Simulation summary

compound	case	method	Br–Ga bond length [Å]	H-to-acceptor distance in the hydrogen bond received from oxygen [Å]	vertical distance above the highest heavy atom of the adsorbate-free surface [Å]
α-cristobalite SiO2(101) slab with single (Q3) silanols at a coverage of 4.9 nm⁻²	Br atom (bonded to Ga; accepting an H bond from O; one of 3 alike) of intact adsorbed GaBr3, coverage 0.61 per nm²	r2SCAN+rVV10	2.31	2.44	2.4